Simulation summary

We ran HSE06 hybrid DFT on the oxygen vacancy near the interface of nitridation-treated SiO2 on the polar surfaces of 4H-SiC (in amorphous SiO2, 5.5 Å from interface 1 (nitrided SiO2 on Si-face 4H-SiC(0001)), site bonded to 2 Si) (remark: one site in one model; one charge is only metastable; not converged with the cell's size; this method missed its lab check) and found that its transition level above valence band of 4H-SiC (+1/0) is -0.55 eV, its transition level below conduction band of 4H-SiC (+1/0) is 3.68 eV, its transition level above valence band of amorphous SiO2 (+1/0) is 1.96 eV and its transition level below conduction band of amorphous SiO2 (+1/0) is 5.51 eV.